DFT results

crystal, symmetry, system, expt., theory, remark, result
Sc4GeSe3, P2/c, "-3% biaxial strain in the (001) plane, other dimensions held", -, r2SCAN, -, avg. NN distance r_NN 2.644 Å; shortest Sc–neighbor distance in the first coordination shell 2.611 Å; longest Sc bond length in the first coordination shell 2.761 Å
β-WSi2, -, [1-100] axis strained uniaxially by -1.6%, "WSi2 (hexagonal, P6222): band gap = 0.4 eV (film, resistivity vs temperature)", vdW-DF2, doubtful: the gap is so narrow that the bands may be crossed or inverted, theoretical band gap 0.06 eV
BaAg2Ge3, P6/mmm, -, -, PBEsol, -, DOS near E_F (about ±0.2 eV) 0.436 states/eV per atom
FeCo3Ni, P21/m, -, -, MACE-MPA-0 (machine-learned potential), -, Voigt–Reuss–Hill shear modulus 83.76 GPa; Young's modulus (Voigt–Reuss–Hill average) 216.5 GPa; Hill-averaged Poisson ratio 0.293; longitudinal sound velocity v_l (polycrystalline) 5.742 km s⁻¹; aggregate shear-wave velocity V_S 3.109 km s⁻¹; Θ_D (elastic) 462.1 K
La2PdAs2, P63/mmc, at 1.5 GPa, -, PBEsol, -, atomic volume 24.1 A^3/atom
ZrMo3S8, Imm2, under biaxial strain of +2% in the (010) plane, -, r2SCAN+D3(BJ), -, cell length a 3.318 Å; length of lattice vector b 24.25 Å; cell parameter along the c axis 5.791 Å; mass per unit volume 4.530 g/cm3; avg. NN distance r_NN 2.440 Å; shortest S–neighbor distance in the first coordination shell 2.423 Å
Nb3S2, I4/mmm, -, -, vdW-DF2, -, heat of formation -0.77 eV per atom
Zr8NiPdGa2, P422, -, -, MACE-MPA-0 (machine-learned potential), -, atomic volume 20.0 A^3/atom
W2CoNi2Si4, P3m1, -, -, PET-OMat-S (machine-learned potential), -, atomic volume 14.2 A^3/atom
Li2Sn3PbTe6, C2/m, lattice fixed to that of Li2Sn3GeTe6, -, vdW-DF-cx, -, DOS near E_F (about ±0.4 eV) 0.348 states/eV per atom
Te2Se, R3m, "+2.4% biaxial strain in the (0001) plane, other dimensions held", -, PET-OMat-S+D3(BJ) (machine-learned potential), -, E_strain 8.975 meV atom⁻¹; avg. in-plane stress (+ = tension) 1.852 GPa
In2S2Te, R3m, [0001] axis strained uniaxially by -2.25%, -, r2SCAN+D3(BJ), -, atomic volume 24.8 A^3/atom